Ca2ZnO3 (space group Immm) by vdW-DF3-opt2 (remark: doubtful) => directional harmonic mean hole mass ⟨1/m_h*⟩⁻¹ 1.378 mₑ
Cu5Al (space group P-62m), (10-10) face, thickness t = 11.5 Å by DFT (r2SCAN) => mean density of states in a window of roughly ±0.2 eV centred on E_F 0.359 states/eV per atom
ScAuO3 (space group Cmmm), neutral v_Sc, simulation box of 30 atoms by DFT (r2SCAN) => average outward breathing displacement of the defect's nearest neighbours 0.182 angstrom, maximum host-atom displacement Δr_max 0.311 angstrom
CsK2Au3Sb2 (space group R-3m), Rb substituting for Cs, 1 in 4 by hybrid DFT (HSE06) (remark: doubtful: it includes the strain energy of another functional's geometry) => ΔE_sub 0.12 eV
Ir2BiSbSe2 (space group P21) by PET-MAD-S 1.6 (machine-learned potential) => ΔE_f -0.43 eV atom⁻¹
TaMoS3Se (space group P3m1) by r2SCAN+D3(BJ)-ATM => mean density of states in a window of roughly ±0.4 eV centred on E_F 0.341 states/eV per atom
TaWSe4 (space group P-6m2) by r2SCAN+rVV10 => mean density of states in a window of roughly ±0.4 eV centred on E_F 0.360 states/eV per atom
Ir2Al3 (space group P-3m1), neutral Ir vacancy, 45-atom cell by DFT (r2SCAN) => average outward breathing displacement of the defect's nearest neighbours 0.060 angstrom, maximum host-atom displacement Δr_max 0.224 angstrom